| crystal | system | method | remark | O 1s binding energy shift without final-state effects, relative to the O average in the defect-free film [eV] | O 1s binding energy shift in the initial-state approximation, relative to the same atom without the defect [eV] |
|---|---|---|---|---|---|
| amorphous InGaZnO4 cooled from the melt at 270 K/ps | O atom (bonded to 2 In and 2 Ga; to 2 In, 1 Ga and 1 Zn without the defect; 3.94 Å from the defect) at an O vacancy holding one H (charge -1; as H on metal; the missing O was bonded to 1 In, 1 Ga and 1 Zn; nearest metals Zn at 1.6 Å, In at 2.0 Å, Ga at 2.5 Å, Zn at 3.1 Å and Zn at 3.5 Å) | r²SCAN | not checked against measurements; a learned potential made the glass; it may ionize in a larger cell; metals trap two of the electrons, and in HSE06 such forms are almost never as stable as charge +1; includes a lasting rearrangement of the glass; without the cell's charged background, about 0.2 eV higher per unit of positive charge; with the core hole its sign may differ | 0.01 | 0.34 |